Computed values

orthorhombic CrPd3 (space group Fmmm, orthorhombic) | HSEsol | density of states within about 0.4 eV of the Fermi level 0.650 states/eV per atom | spin polarisation near the Fermi level -11.16 % | largest spin moment on one atom 3.667 μB
Pd3Au12In (space group P4/mmm), Zn substituting for Pd (site 1 of 2), 1 in 6 | MACE-MPA-0 (machine-learned potential) | substitution energy -0.24 eV